Calculated properties

CCCHCHCHCC + O → CCCHCCHCC + OH reaction with all species adsorbed on Ru(10-15) / rev-vdW-DF2 (remark: this method missed its lab check) / transition-state energy relative to the separately adsorbed reactants: 1.46 eV
the reaction CCHCHCCCH2CC* + O* → CCHCHCCCHCC* + OH* on Ir(211) / RPBE//rev-vdW-DF2 / transition-state energy relative to the separately adsorbed reactants: 2.37 eV